{"compound": "dissociation step *C2H5 → *CH3 + *CH2 on the (10-11) facet of Ru", "method": "optB88-vdW//rev-vdW-DF2", "remark": "not checked against measurements", "reaction energy for separately adsorbed reactants and products [eV]": -0.39}
{"compound": "conversion of surface-bound Al(CH3)2 and MoCl4 into surface-bound Al(CH3)2Cl and MoCl3 on Mo(111)", "method": "rev-vdW-DF2", "remark": "this method puts whole depositions too far uphill", "reaction energy for separately adsorbed reactants and products [eV]": -2.04}